1. 2×1-reconstructed Si(100) slab with both atoms of every dimer singly H-terminated, Cl atom (in ClMoO2; bonded to Mo) of the adsorbed product of the step Si-H* + MoO2Cl2 → Si-MoO2Cl* + HCl, 0.85 nm⁻² coverage: r2SCAN+rVV10 (remark: the product may have lower forms) length of the Cl–Mo bond 2.26 Å, height relative to the topmost heavy atom of the surface before adsorption 2.8 Å
2. isolated neutral S–Pb atom pair, lowest state found, impact parameter b = 0, vs. E$_{cm}$: scalar-relativistic Hartree-Fock (remark: not checked against measurements; lacks spin-orbit coupling, which matters here) minimum internuclear distance at a collision energy of 1 eV 1.870 Å, minimum internuclear distance at a collision energy of 3 eV 1.791 Å, minimum internuclear distance at a collision energy of 10 eV 1.626 Å, minimum internuclear distance at a collision energy of 30 eV 1.403 Å, minimum internuclear distance at a collision energy of 100 eV 1.110 Å
3. a shorted capacitor of wurtzite Al0.67Sc0.33N (0001) between Pt(111) electrodes, 8 cation planes thick, ordered alloy with zigzag chains of the rarer cation, fcc Pt strained to fit the film, abrupt single-domain model, with Si in place of all the outermost cations at its top interface, polarized toward the top interface: r2SCAN+rVV10 (remark: the same calculation in HSE06 missed its lab check; an electrode reconstructed) conduction-band offset from the electrode Fermi level (P away from the interface) 1.71 eV, n-type SBH (polarization into the interface) 2.45 eV, hole injection barrier at the electrode from which the polarization points away 1.52 eV, hole Schottky barrier height with polarization pointing toward the interface 0.79 eV
4. beta-Si$_3$N$_4$ (P6$_3$/m), complex formed by a P-on-Si substitution and a B-on-Si substitution, most stable geometry for each charge state: DD-r2SCAN (remark: the pair may not be bound; not checked against measurements) V$_{rel}$ (q = -2, E$_F$ = VBM) -4.6 Å3, relaxation volume for q = -2, E$_F$ at the CBM -9.1 Å3, strain derivative of the defect formation energy, dE_f/dε, for biaxial tension in the (001) plane, q = -2, E$_F$ at the VBM 11 meV/%, strain sensitivity of the defect formation energy under [100] uniaxial tensile stress, signed minimum over orientations (q = -2, Fermi level at VBM) -23 meV/%, formation energy change per unit tensile strain under [100] uniaxial stress, highest value over orientations, q = -2, E$_F$ at the valence band maximum 29 meV/%
5. non-crystalline InGaZnO$_4$, Zn atom (neighbours O at 1.97, 1.97, 1.97 and 1.99 Å; nearest metal Ga at 2.95 Å; 2.4 Å from the defect) at interstitial H (charge +1; as a hydroxyl; nearest metals Ga at 2.3 Å, Zn at 2.4 Å, Zn at 2.6 Å, In at 2.8 Å and In at 2.8 Å): HSE06 ΔSCF on r2SCAN geometries (remark: not checked against measurements; a learned potential made the glass; includes a lasting rearrangement of the glass; without the cell's charged background, about 0.2 eV higher per unit of positive charge) Zn 2p BE shift vs. mean Zn BE of the defect-free film -0.33 eV
6. hydroxylated α-cristobalite SiO$_2$(101) (single silanols, 4.9 OH/nm²), band of the Si-C stretch of CH2 bonded to C and Si (mixed with the skeletal bend at Si bonded to C, two Cl and O; symmetric Si-O stretch of O bonded to two Si; one mode per cell) at the reacting site after the step O-H* + Si(nPr)Cl3 → O-Si(nPr)Cl2* + HCl, in-plane cell area of 1.6 nm²: PBEsol (remark: the product may have lower forms) ⟨d⟩ of the stretching bonds 1.846 Å
7. amorphous oxide with a metal composition of In:Ga:Zn = 5:1:3, O atom (bonded to 2 In and 2 Zn; 3.89 Å from the defect) at interstitial H (charge +1; as a hydroxyl; nearest metals Zn at 2.6 Å, In at 2.8 Å, Zn at 2.8 Å, In at 2.9 Å and Ga at 3.0 Å): r2SCAN (remark: such values missed their lab check; a learned potential made the glass; includes a lasting rearrangement of the glass) ¹⁷O quadrupolar coupling constant C_Q -2.68 MHz, EFG asymmetry parameter η 0.74
8. splitting of surface-bound C$_2$H$_2$ into 2 surface-bound CH fragments on iridium(111) with a pre-existing boron coverage of 23.3 atoms per nm², in-plane cell area 1.03 nm²: optB88-vdW//rev-vdW-DF2 (remark: the same calculation in rev-vdW-DF2 missed its lab check on clean surfaces' barriers; the saddle has no imaginary mode on a rigid slab; the surface itself rearranges; the layer rearranges into a higher form than its reference, and a lower one may exist; the search may have missed a lower arrangement of the layer) TS energy vs. gas-phase reactant -2.56 eV
9. V_In in free-standing monolayer InSe: r2SCAN+rVV10 (remark: one charge is never the lowest in HSE06 (negative U); such values missed their lab check) transition level ε(+/0) measured from the VBM 0.50 eV, transition level ε(+/0) measured down from the CBM 1.57 eV, vacuum-referenced (+1/0) charge transition level -5.77 eV, transition level ε(0/-) measured from the VBM 0.67 eV, transition level ε(0/-) measured down from the CBM 1.40 eV, vacuum-referenced (0/-1) charge transition level -5.60 eV
10. isolated neutral Li–Ru atom pair, lowest electronic state found, relative to the separated-atom limit: scalar-relativistic CCSD(T) (remark: not checked against measurements) interatomic potential at 0.35 Å 803.3 eV, interatomic potential at 0.4 Å 565.7 eV, interatomic potential at 0.45 Å 405.6 eV, interatomic potential at 0.5 Å 296.7 eV, interatomic potential at 0.6 Å 167.9 eV, interatomic potential at 0.7 Å 100.2 eV
11. Ru at the coincidence interface of Cu(111) with Ru(0001), areal solute density 1/0.72 nm⁻², commensurate 13:12 surface cells, θ = 16.1°, ε(Ru) = -2.7%, -2.7%: RPBE (remark: not checked against measurements; an idealized interface, with no sites tried inside the Ru) lowest segregation energy, referenced to a substitutional site in bulk Cu (negative values favour segregation) -0.40 eV
12. the aqueous cleavage of the Al-N bond of Al(OH)2(H2O)-NHAl(OH)2(H2O) (a cluster model of AlN) by HBr, 3 further explicit waters, etchant at 1 mol/L, its parts already together, an alternative to the lowest path found, a path on which the metal first binds the new group: PBE0-D3(BJ)/SMD//B3LYP-D4 (remark: this method missed its lab check; the metal has fewer neighbors than in many solids, so may react far more easily than its film; the metal may hold too few waters; ωB97M-V's barriers on metals are below measured ones; forms with a further bridge, which can be much lower, were left out) ΔG‡ at 25 °C (maximum rise in G from the reactants or any prior minimum) 74.1 kJ mol⁻¹